Computed values

rev-vdW-DF2 run on CH₃CHC(C)O adsorbed on the Ru (101̄5) facet finished: smallest bond length between C of the adsorbate and Ru of the surface = 2.03 Å, smallest bond length between O of the adsorbate and Ru of the surface = 2.00 Å, r_max(C–C), adsorbate-internal bonds = 1.51 Å, length of the C–O bond in the adsorbed state = 1.34 Å, length of the C–H bond in the adsorbed state = 1.10 Å